compound; space group; case; observed; functional; remark; enthalpy of formation [eV per atom]
Nb₃InN₄; Pm-3m; -; -; PBE; doubtful: it includes the strain energy of another functional's geometry; -0.43
Ga₂Al₂P₃As; Cm; -; -; PET-OMat-S (machine-learned potential); -; -0.49
HfSn2TeSe5; -; sheet; -; PET-MAD-S 1.6 (machine-learned potential); -; -0.68
In₂TeSe; R3m; -; -; r2SCAN+D3(BJ); doubtful: it includes the strain energy of another functional's geometry; -0.53
ScInGaAl₂N₅; Cm; -; -; LDA; doubtful: it includes the strain energy of another functional's geometry; -1.40
Mo4Se7S; R3m; sheet, 1 layer; -; r2SCAN+D3(BJ); -; -0.70
NbMoO₄; P2₁/c; -; -; PBE; -; -2.04
alpha-lanthanum dicarbide; -; -; formation enthalpy = -17 kcal/mol (298 K); PBE; doubtful: it includes the strain energy of another functional's geometry; -0.18
NbW2CN2; Cm; -; -; PBEsol; -; -0.69
triiron silicide; Pm-3m; -; Fe3Si (Fm-3m): formation enthalpy = -93.8 kJ/mol (298 K); PBE; -; -0.25
Ga₂TeSe; P3m1; 2D sheet, 1-layer-thick film; -; LDA; -; -0.39
Sn₂Si₃C₄Ge; P1; -; -; PBE; -; 0.35
ZrGe2Si3N8; R-3m; -; -; PBEsol; -; -0.75
AgAu; P6₃/mmc; -; Ag0.5Au0.5 (alloy, Fm-3m): formation enthalpy = -0.95 kcal/mol (solid solution); LDA; -; -0.04
BiSb₃STe₅; Cm; -; -; r2SCAN+D3(BJ); doubtful: it includes the strain energy of another functional's geometry; -0.12
orthorhombic antiperovskite Ca₃NAs; -; -; -; rev-vdW-DF2; doubtful: it includes the strain energy of another functional's geometry; -1.23
Cd₂SSe; Pmc2₁; -; -; PBEsol; -; -0.59
Hf₄Se₅S₃; -; 2D sheet; -; PBE; -; -1.44
MgZnGa₄O₈; F-43m; -; -; PBE+D3; doubtful: it includes the strain energy of another functional's geometry; -2.04
D022 VNi3; I4/mmm; -; -; PBEsol; -; -0.27
HfZrC₂; R-3m; -; -; SevenNet-l3i5 (machine-learned potential); -; -0.93
α-LiBi; -; -; -; PBEsol; -; -0.40
Y₃ScGaInN₆; Cm; -; -; TPSS; doubtful: it includes the strain energy of another functional's geometry; -1.17
Mg₅HgSTe₅; Cm; -; -; PBEsol; -; -0.78